Computed values

DFT (PBEsol) gives Ba2MgS3 [Immm] a cell volume per atom of 27.0 Å3/atom.

r²SCAN+D3(BJ) gives Al1 As2 B1 [P-4m2] (+1.5% biaxial strain in the (001) plane) a cell volume per atom of 18.2 Å3/atom.